Computed values

ωB97M-V//r2SCAN+rVV10 with a CCSD(T) cluster correction predicts that the reaction SiCl2(g) + CH3* → CH2(SiHCl2)* (insertion in a surface bond) at a surface C atom at a step's edge on otherwise H-passivated 4H-SiC(0001) surface with bilayer-high steps (H bonded to a neighbouring C, A = 2.62 nm² per cell) (remark: not checked against measurements) has an adsorption energy before reaction (negative if bound) of -0.42 eV and a reaction energy (from the separated reactants to the product) of -1.54 eV.
r2SCAN + a wind-force scattering model gives the exchange of a solute Mn atom with a neighboring Al vacancy in Al (Fm$\bar{3}$m) (2.83 Å hop along (0, 0.5, 0.5) in fractional coordinates) (remark: this method missed its lab check; the functionals differ widely) an electron-wind coefficient K, the wind's effective charge times the resistivity (negative if pushed along the electron flow) (current along the jump) of -237 μΩ cm.
HSE06 predicts that a tin dopant on a zinc site in ZnO (charge +1, spin 1/2, about C3v symmetry, nucleus: O with 4 Zn at 1.95 to 1.97 Å, 4.99 Å from the atom with the most spin, mean of 3 alike) (remark: probably depends on the cell's size) has a principal ¹⁷O hyperfine value (smallest in size) of -11.6 MHz, a principal ¹⁷O hyperfine value (middle in size) of -11.6 MHz, a principal ¹⁷O hyperfine value (largest in size) of -13.2 MHz and a core-polarization part of the isotropic ¹⁷O hyperfine coupling of 0.18 MHz.
HSE06 predicts that the Σ21 (111) twist grain boundary in rock-salt MgO (remark: from thin grains and few k-points, so it can be tenths of an eV off; the two grains' band edges are offset, which narrows the gap) has a calculated band gap of 5.58 eV, a highest occupied level relative to the bulk valence band maximum of 0.02 eV and a lowest empty level relative to the bulk conduction band minimum of -0.07 eV.
ωB97M-V//PBE0-D3(BJ) predicts that the gas-phase reaction CH3CH(OH)CH2NCH2 → CH2CHCH2NCH2 + H2O (remark: this method missed its lab check on main-group barriers) has an activation enthalpy at 298 K (one step) of 271.6 kJ/mol.
rev-vdW-DF2//r2SCAN+rVV10 gives the reaction Ru(tmm)(CO)3 → RuC7H6O3(CH3)* (in which the surface's Si-C bond parts, with what it took from the surface in brackets; Ru(tmm)(CO)3 = tricarbonyl(trimethylenemethane)ruthenium) on a-SiO$_{2}$ with a Si-CH$_{3}$ coverage of 4.1 nm⁻² (1.45 nm² periodic slab model) (remark: not checked against measurements; may include the release of crowding strain; one patch of a glass that a learned potential made; the slab may have a lower form) a reaction energy (from the separated reactants to the adsorbed products) of 0.14 eV.
r2SCAN on r2SCAN+rVV10 geometries gives La dopant on the Hf site at the 180° (010) domain wall in orthorhombic Pca2_1 Hf$_{0.5}$Zr$_{0.5}$O$_{2}$ (with the tetragonal pattern kept and the polar layers in register, cations ordered in planes that alternate along c, at +1% biaxial strain across the polar axis, charge -1, defect at (0, 0, 0) of the non-polar parent's cell, one defect per 53 Å² of wall, wall moving with oxygen staying in its cation tetrahedron) (remark: not checked against measurements; uncorrected for its images' field, which can attract the wall) a barrier for the wall to step through the defect (easier direction) of 0.120 eV, a barrier for the wall to step through the defect (harder direction) of 0.292 eV, a highest overall climb for the wall to pass the defect (easier direction) of 0.347 eV and a highest overall climb for the wall to pass the defect (harder direction) of 0.372 eV.
rev-vdW-DF2 predicts that SiH4 adsorbed on bare IrO2(110) (coverage 0.83 per nm², intact) (remark: the thin slab distorts; at best metastable, as a reacted form is lower in r2SCAN+rVV10) has a shortest bond from adsorbate H to surface Ir of 1.64 Å.
HSE06 on r2SCAN+rVV10 geometries predicts that zinc blende AlN co-doped with 16.7% Mg and 8.33% V on the cation sites (stress-free, Al$_{36}$Mg$_{8}$V$_{4}$N$_{48}$ SQS supercell, one configuration) (remark: not checked against measurements) has a highest filled level relative to the wurtzite phase's (aligned at the anions) of 0.54 eV and a lowest empty level relative to the wurtzite phase's (aligned at the anions) of -0.51 eV.
r2SCAN+rVV10 gives the etch step *Mo + *O → MoO(g) (the Mo is an adatom, and takes O from the terrace) on O-covered Mo(110) (0.9 O atoms per nm² on the terrace) (in-plane supercell area: 1.12 nm2) (remark: not checked against measurements) a reaction energy (to the adsorbed products, before desorption) of 0.45 eV.
PBE0-D3(BJ) on r2SCAN+rVV10 geometries gives one NH3 molecule in porous organosilicate glass (SiCOH) with two methyl groups to three Si (modelled as Si27C18O45H54) (at one cell's lowest site, centred 2.67 Å from the nearest atom of the undisturbed glass, closest contact H to H 2.64 Å) (remark: not checked against measurements; the glass is a bond-switching model) a solution energy (from the free gas, negative if bound) of -0.33 eV.
transition-state theory on r2SCAN+rVV10 gives tetrakis(dimethylamido)molybdenum adsorbed on OH-terminated amorphous TiO$_{2}$ (4.1 OH nm⁻²) (1.46 nm² periodic slab model) (remark: not checked against measurements; an electron probably moves on adsorption; one patch of a glass that a learned potential made) a Arrhenius activation energy of molecular desorption (250 °C) of 2.36 eV, a log10 of the prefactor of molecular desorption in s⁻¹ (250 °C) of 21.9, a log10 of the rate constant of molecular desorption in s⁻¹ (150 °C) of -6.3, a log10 of the rate constant of molecular desorption in s⁻¹ (250 °C) of -0.9, a log10 of the rate constant of molecular desorption in s⁻¹ (350 °C) of 2.7 and a log10 of the rate constant of molecular desorption in s⁻¹ (450 °C) of 5.3.
rev-vdW-DF2 predicts that an adlayer of CH3C on Ni(111) (0.85 nm² cell) (remark: not checked against measurements) has a mean formation energy per adsorbate (1.2 per nm², against CH4(g) and H2(g)) of 1.25 eV, a mean formation energy per adsorbate (3.5 per nm², against CH4(g) and H2(g)) of 1.25 eV, a mean formation energy per adsorbate (4.7 per nm², against CH4(g) and H2(g)) of 1.25 eV, a mean formation energy per adsorbate (5.9 per nm², against CH4(g) and H2(g)) of 1.29 eV, a mean formation energy per adsorbate (7.1 per nm², against CH4(g) and H2(g)) of 1.34 eV and a mean formation energy per adsorbate (8.3 per nm², against CH4(g) and H2(g)) of 1.40 eV.
B3LYP-D4/C-PCM with no outer waters gives the [MoF$_{2}$(OH)$_{2}$(H$_{2}$O)$_{2}$] species in an aqueous medium (distorted octahedral, triplet) a highest harmonic wavenumber of 3822 cm-1.
ωB97M-V//ωB97X-D3(BJ) predicts that an intermediate of the gas-phase ligand exchange Ru(C2H5)Cp(CO)2 + Al(CH3)3 → Ru(CH3)Cp(CO)2 + Al(C2H5)(CH3)2 (singlet, with both the old and the new bonds) (remark: not checked against measurements) has an enthalpy at 298 K relative to the separated reactants of 114.1 kJ/mol.
PBEsol predicts that HfO$_{2}$ in the antipolar Pbca structure with a cation-site Ce doping level of 6.25% (0% biaxial strain relative to the polar phase's (001) plane, lowest-energy orientation for this phase, one Hf$_{30}$Ce$_{2}$O$_{64}$ SQS cell) (remark: not checked against measurements) has a calculated band gap (counting any defect levels) of 2.2 eV.
RPBE gives the Ti adatom on FeB-structured TiSi(001) with mixed Si–Ti termination (most stable termination, unreconstructed) (remark: not checked against measurements; its lowest form is Ti on Si's site plus Si adatom; uses lower magnetic states in which it wasn't relaxed; this ideal face wouldn't be stable in equilibrium) an effective formation energy (against the bulk, stoichiometric crystal at 300 °C) of 1.44 eV.
PBE0-D3(BJ)/SMD//B3LYP-D4 gives the aqueous cleavage of the Sb-O bond of Sb(OH)2-OSb(OH)2 (a cluster model of the native oxide of a III-V compound of Sb) by F⁻ (explicit solvation by 3 further H2O, 1 mol dm⁻³ etchant, by an associative mechanism) (remark: this method missed its lab check; no saddle was found, so a constrained structure stands in for it; in ωB97M-V/SMD it lies below a neighboring minimum, so is no barrier from that side) a Gibbs energy of the fourth transition state relative to the separated reactants (Sb-O breaks, 25 °C) of 49.5 kJ/mol.
PBE0-D3(BJ)/SMD//B3LYP-D4 gives the reaction of the F⁻ anion with SiH$_{2}$(GeH$_{3}$)–GeH$_{3}$ (model compound for SiGe) that cleaves the Si–Ge linkage in water (1 M etchant, 3 more waters treated explicitly, associative channel, distinct from the lowest-lying path found) (remark: this method missed its lab check; rough, as a constrained structure stands in for a saddle; ωB97M-V's barriers for Ge and SiGe are far above those from measured etch rates) a Gibbs energy barrier at 25 °C (largest rise from the reactants or any minimum reached first) of 90.9 kJ/mol.
PBEsol + Boltzmann transport with a constant mean free path predicts that Al$_{5}$Ni$_{2}$Zr (I4/mmm) (at the r2SCAN equilibrium geometry) (remark: the same calculation in r2SCAN missed its lab check; so anisotropic that a polycrystal's value can lie far from the mean) has an apparent carrier density from the size of the mean Hall coefficient at 295 K of 2.36 ×10²² cm⁻³ and a Hall mobility at 295 K per nm of mean free path of 1.59 cm²/(V s).
r2SCAN+rVV10 predicts that the reaction CuH2* → Cu vacancy + CuH2(g) at a top Cu atom (originally bonded to 4 Cl) on CuCl2(001) (1.67 nm² cell) (remark: not checked against measurements; a lower magnetic state may exist; a state may be metastable; an electron also moves, which the equation doesn't show; electrons also move or pair; includes a rearrangement of the surface) has a desorption energy of the etch product of 4.73 eV.
ωB97X-D3(BJ) gives gaseous Mg(SMe)2 (name: bis(methanethiolato)magnesium) a zero-point energy of 2.133 eV.
transition-state theory on RPBE with r2SCAN+rVV10's prefactor gives a single H adatom on Ir(111) (remark: the same calculation in r2SCAN+rVV10 missed its lab check on barriers) a rate per path of hopping in the easiest direction (25 °C) of 1.1e+11 s⁻¹, a rate per path of hopping in the easiest direction (100 °C) of 3e+11 s⁻¹ and a rate per path of hopping in the easiest direction (250 °C) of 1e+12 s⁻¹.
RPBE-D3//r2SCAN+rVV10 predicts that TaF$_{5}$ on H-terminated Si(111), all top-layer Si dangling bonds capped by H (non-dissociative adsorption, θ = 0.87 nm⁻²) (remark: not checked against measurements; counts from the monomer, though the vapour can be largely dimers) has an adsorption energy (negative if bound) of -0.36 eV.
r2SCAN gives the polar Pca2₁ phase of HfO$_{2}$ with 6.25 cat.% Ca and 6.25 cat.% Mo (0 GPa, Hf$_{28}$Ca$_{2}$Mo$_{2}$O$_{64}$ quasirandom supercell, single configuration, single domain, 1-axis on the long axis, 3-axis on the polarization vector as defined from cubic fluorite) (remark: not checked against measurements) a piezoelectric constant d33 of -1.9 pm/V, a piezoelectric constant d31 of -7.7 pm/V, a piezoelectric constant d32 of -2.0 pm/V, a piezoelectric constant d15 of -4.9 pm/V, a piezoelectric constant d24 of 7.9 pm/V and a piezoelectric constant d33,f of a clamped film (along c) of -4.24 pm/V.
LAK on r2SCAN geometries predicts that a Ga atom (bonded to 4 O; 3.78 Å from the defect) at an O vacancy holding one H (charge +1; as H on metal; the missing O was bonded to 1 In, 1 Ga and 1 Zn; nearest metals Zn at 1.8 Å, In at 2.2 Å, Ga at 2.7 Å, Zn at 3.3 Å and Zn at 3.7 Å) in amorphous indium gallium zinc oxide with an atomic ratio of In:Ga:Zn = 1:3:2 (remark: such values missed their lab check; a learned potential made the glass) has a quadrupole coupling C_Q of ⁷¹Ga of -9.6 MHz.
PBEsol + Boltzmann transport with a constant mean free path predicts that Cs (Im$\bar{3}$m) (at the r2SCAN equilibrium geometry) (remark: the same calculation in r2SCAN missed its lab check) has an ordinary weak-field Hall coefficient at 295 K (negative if electron-like) of -7.37 ×10⁻¹⁰ m³/C.
transition-state theory on rev-vdW-DF2//r2SCAN+rVV10 (no better than guessing on published processes) gives the initial uptake of tricarbonyl(trimethylenemethane)ruthenium after the inhibitor HCOOH (100 Pa; a layer with a one-molecule gap in each cell wherever it stays) on bare TiN(100) against amorphous SiO$_{2}$ terminated by 4.1 OH per nm² (under 10 Pa of precursor) (remark: this method missed its lab check on sticking probabilities; first steps on ideal surfaces, not a film's selectivity; one patch of a glass that a learned potential made; the limits are for a further step that takes 1 s or no time; the reference surface relaxed to a lower form; the slab has a lower form; this approach missed its lab check on selectivity; uptake on SiO2 is rough; uptake on TiN(100) may be too low) a lower limit of log10 of the uptake rate on TiN(100) over that on SiO2 (150 °C) of -4.6, a lower limit of log10 of the uptake rate on TiN(100) over that on SiO2 (250 °C) of -3.9, a lower limit of log10 of the uptake rate on TiN(100) over that on SiO2 (350 °C) of -3.3, a upper limit of log10 of the uptake rate on TiN(100) over that on SiO2 (150 °C) of 5.8, a upper limit of log10 of the uptake rate on TiN(100) over that on SiO2 (250 °C) of 5.3 and a upper limit of log10 of the uptake rate on TiN(100) over that on SiO2 (350 °C) of 4.4.
r2SCAN predicts that an In atom (bonded to 7 O; to 6 O without the defect; 2.84 Å from the defect) at interstitial H (charge -1; as a hydroxyl; nearest metals Ga at 2.4 Å, Zn at 2.5 Å, Zn at 2.6 Å, In at 2.7 Å and In at 2.8 Å) in amorphous InGaZnO4 (cooled at 3 K/ps) (remark: such values missed their lab check, which had only other elements; a learned potential made the glass; metals trap two of the electrons, and in HSE06 such forms are almost never as stable as charge +1; includes a lasting rearrangement of the glass) has a quadrupole coupling C_Q of ¹¹⁵In of 186 MHz and a field-gradient asymmetry η of 0.27.
r2SCAN-D4//ωB97X-D3(BJ) gives the reaction OsS$_{3}$(g) + e⁻ → OsS$_{2}$(g) + S⁻(g) (remark: not checked against measurements) a thermochemical threshold energy at 0 K of 2.94 eV.
optB88-vdW//rev-vdW-DF2 gives the reaction CH$_{2}$CHCHCO* + O* → CHCHCHCO* + OH* on the Ru(0001) surface (remark: not checked against measurements) a reaction energy (each species adsorbed separately) of 0.48 eV.
ωB97M(2)//PBE0-D3(BJ) gives the gas-phase reaction TiF4(PMe3) → TiF4 + PMe3 (remark: not checked against measurements) a bond dissociation enthalpy at 298 K of 62.2 kJ/mol.